* La substituting for Hf near the a-HfO2/a-InGaZn4O7 interface, 0.8 Å deep in the a-HfO2 layer measured from interface 1, bonded to 5 O: HISS (remark: one site in one model; a metastable level in HSE06; involves a charge at which the stack's own anions bond to each other; the same calculation in HSE06 missed its lab check) (+1/0) charge transition level above the VBM of amorphous InGaZn4O7 3.01 eV
* N substituting for O near the a-Al2O3/a-InGaZn4O7 interface, 6.4 Å from interface 1 in a-InGaZn4O7, coordinated by 1 Ga, 1 In and 2 Zn: DFT (r2SCAN) (remark: one site in one model; one charge is only metastable; the glass itself may hold the carrier; includes a wider rearrangement of the stack; not converged with the cell's size; the same calculation in HSE06 missed its lab check) (+4/+3) charge transition level above the VBM of amorphous InGaZn4O7 -0.02 eV